1. monoclinic ZrO2 in P21/c, Zn on Zr's site, charge -1, spin 1/2, about C1 symmetry, nucleus: Zn with 3 O at 2.00 to 2.05 Å, part of the defect, 2.6 Å from the atom with the most spin: DD-PBE0 on HSE06 geometries (remark: this charge is never the stable one; the isotropic part lacks core polarization) isotropic ⁶⁷Zn hyperfine coupling a -12.3 MHz, axial ⁶⁷Zn hyperfine coupling b (A∥ = a + 2b) 1.01 MHz
2. the reactant complex of the gas-phase reaction Si(CH3)2(N(CH3)2)2 + Si(NH2)(OSiH3)3 → Si(CH3)2(NH2)(N(CH3)2) + Si(OSiH3)3(N(CH3)2), singlet; second reactant: a molecular model of an amino group on oxide; surface modeled: silicon oxynitride: ωB97X-D3(BJ) Si-N distance (shorter bond that the reaction breaks) 1.69 Å, Si-N Mayer bond order (shorter bond that the reaction breaks) 1.35, Si-N distance (longer bond that the reaction breaks) 1.75 Å, Si-N Mayer bond order (longer bond that the reaction breaks) 0.96, Si-N distance (shorter bond that the reaction forms) 4.02 Å, Si-N Mayer bond order (shorter bond that the reaction forms) 0.00
3. SiH$_{3}$Cl* → SiH$_{2}$Cl* + H*, Co/Si-terminated CoSi(100), 0.6 iPr-dad nm⁻² precoverage, 1.56 nm² cell, iPr-dad: 1,4-diisopropyl-1,4-diazabutadiene: harmonic transition-state theory on rev-vdW-DF2 (remark: this method missed its lab check on clean surfaces' barriers; it may split as it lands) log10 of the forward rate constant in s⁻¹ (200 °C) 10.4, log10 of the forward rate constant in s⁻¹ (300 °C) 10.9, log10 of the forward rate constant in s⁻¹ (400 °C) 11.3
4. regular Ge-Ge bond near the nitrogen-incorporated GeO$_{2}$/Ge(001) interface, 1.1 Å into the Ge from interface 2, at a site bonded to 3 Ge + 1 N: HSE06 hybrid DFT (remark: one site in one model) net spin moment (charge state 0) 0.00 μB, shortest distance across the site, Ge-Ge (charge state 0) 2.48 Å
5. luzonite-type Ga$_{3}$AlAs$_{4}$, Ru in an interstitial position (Ru$_{\mathrm{i}}$), alloy with ordered site occupancies: DD-RSH-CAM (remark: a lower state may be missing; this method missed its lab check on levels) emission width at 300 K (electron capture at charge +1) 0.24 eV
6. fluorinated monoclinic HfO$_{2}$(001), with 7.6 bridging F per nm², after adsorbing 7.6 HF per nm², removal of one surface atom as HfF4(g), 1.05 nm² slab cell: r2SCAN+rVV10 (remark: not checked against measurements; a rebuilt layer, which a real surface needn't reach; an upper bound; the starting surface has a lower form) removal energy (at the easiest site found, with any ligands taken from the surface) 4.92 eV
7. H$_{3}$O⁺-mediated Hf–O bond hydrolysis in Hf(OH)$_{3}$–OHf(OH)$_{3}$ (HfO$_{2}$ cluster model) in aqueous solution, hydrolysis in 1 M etchant with 2 extra explicit solvent waters: B3LYP-D4/C-PCM (remark: this method missed its lab check; the metal has fewer neighbors than in many solids, so may react far more easily than its film; the metal may hold too few waters; ωB97M-V's barriers on metals are below measured ones; forms with a further bridge, which can be much lower, were left out) Gibbs energy rise at 25 °C (between the two points that set ωB97M-V's barrier) 48.7 kJ/mol
8. amorphous SiO2 with 1.4 free OH per nm², ligand transfer O* + BBr3 → O-BBr2* + Br*, which hands Br to a top Si atom (originally bonded to 4 O), 1.45 nm² cell: transition-state theory on RPBE//r2SCAN+rVV10 (remark: not checked against measurements; one patch of a glass that a learned potential made; the site is in a strained three-membered ring; the surface is metastable, as it has a lower form; this method's largest rise lies between other states) log10 of the rate of crossing the barrier in s⁻¹ (from the gas at 1 Torr, per free site, 150 °C) -6.3, log10 of the rate of crossing the barrier in s⁻¹ (from the gas at 1 Torr, per free site, 250 °C) -4.9, log10 of the rate of crossing the barrier in s⁻¹ (from the gas at 1 Torr, per free site, 350 °C) -3.9
9. low-density a-InGaZnO$_{4}$ model with ρ = 4.75 g·cm⁻³, In atom (with a share of the trapped electrons; neighbours O at 2.16, 2.23, 2.25, 2.41 and 2.43 Å; nearest metal Zn at 2.91 Å; 1.75 Å from the defect) at an O vacancy holding one H (charge -1; as H on metal; the missing O was bonded to 3 In; nearest metals In at 1.7 Å, In at 1.7 Å, In at 2.2 Å, Zn at 3.1 Å and Zn at 3.3 Å): r2SCAN meta-GGA (remark: such values missed their lab check, which had only other elements; a learned potential made the glass; it may ionize in a larger cell; metals trap two of the electrons, and in HSE06 such forms are almost never as stable as charge +1) quadrupole coupling C_Q of ¹¹⁵In 184 MHz, field-gradient asymmetry η 0.56
10. rhodium thermal ALD on Rh(100), metal precursor [RhCl(PF₃)₂]2, co-reactant N₂H₄, doses: 10 Pa for 2 s then 100 Pa for 10 s, with 5 s purges: a mean-field microkinetic model on optB88-vdW//rev-vdW-DF2 (worse than guessing on published processes) (remark: this model missed its lab check; unlimited, CVD-like growth from an endless supply of gas, with solid Rh2P favoured) net Rh growth per cycle (400 °C) 0.91 atoms/nm²
11. GaAs, H–vacancy complex (H$_{\mathrm{i}}$–V$_{\mathrm{As}}$), spin magnetic moments of 0 and 1 μB in charge states +2 and +1, respectively, metastable in charge state +1: DD-r2SCAN (remark: one charge is never the lowest (negative U); such values missed their lab check) emission width at 0 K (electron capture at charge +2) 0.09 eV
12. amorphous indium-gallium oxide (2:1 In:Ga), In atom (bonded to 5 O; to 6 O without the defect; 2.60 Å from the defect) at interstitial H (charge -1; as H on metal; nearest metals Ga at 1.6 Å, In at 2.1 Å, In at 2.6 Å, In at 3.2 Å and In at 3.5 Å): r2SCAN meta-GGA (remark: not checked against measurements; a learned potential made the glass; usually not the lowest form at this charge; without the cell's charged background, about 0.2 eV higher per unit of positive charge; with the core hole its sign may differ) initial-state In 1s binding-energy shift (relative to its element's mean in the defect-free film) 0.09 eV, initial-state In 1s binding-energy shift (relative to the same atom without the defect) 0.16 eV
13. the reaction Cu(hfac)(cod)* + H* → Cu(cod)* + Hhfac* on Al/Cu-terminated θ-CuAl2(101), Hhfac: hexafluoroacetylacetone (enol), cod: 1,5-cyclooctadiene, hfac: hexafluoroacetylacetonate: RPBE//rev-vdW-DF2 (remark: this method puts whole depositions too far uphill) reaction energy (each species adsorbed separately) -0.06 eV
14. Si$_{0.5}$Ge$_{0.5}$(100), dimers OH-terminated on Si and H-terminated on Ge, alternating sides along the row, those unreacted Ge-H bonds that were held in place (2 per cell) around the step O-H* + MoO2Cl2 → O-MoO2Cl* + HCl, 1.2 nm² per periodic cell: finite-field PBEsol (remark: not checked against measurements; one random arrangement of the alloy; each bond is taken as a local mode) summed infrared intensity of their stretches (before the step, field normal to the surface) 54 km/mol
15. β-Si$_{3}$N$_{4}$(0001) slab terminated by 6.0 NH$_{2}$ and 6.0 NH per square nanometer of surface, surface N atom (bonded to 2 Si, and to Hf of the adsorbate; 1.5 Å below the adsorbate-free surface's top heavy atom) beside the adsorbed product of the step Hf-N-H* + Si2Cl6 → Hf-N-Si(SiCl3)Cl2* + HCl (earlier: HfCl4 binds at N-H and loses Cl as HCl, then NH3 replaces the grafted group's Cl with NH2, releasing HCl (three times); SiCl3 = trichlorosilyl), surface coverage 0.67 nm⁻²: r2SCAN ΔSCF on r2SCAN+rVV10 geometries (remark: its lab check passed, but had no case like this; the product may have lower forms) core-level N 1s binding energy (from the vacuum level of the adsorbate-free surface, calibrated to one measured line) 399.70 eV, core-level N 1s binding-energy shift (relative to the substrate's own line) -0.72 eV, initial-state part of the N 1s shift (relative to the substrate's own line) -0.59 eV, final-state (screening) part of the N 1s shift (relative to the substrate's own line) -0.13 eV
16. Mn on the Ru sublattice at the Σ7 (321)[$\bar{1}$11] symmetric tilt GB of CsCl-ordered RuAl, area per solute atom of 1.00 nm²: RPBE (remark: not checked against measurements) segregation energy from a substitutional site in bulk RuAl (negative if bound) (most stable site) -0.18 eV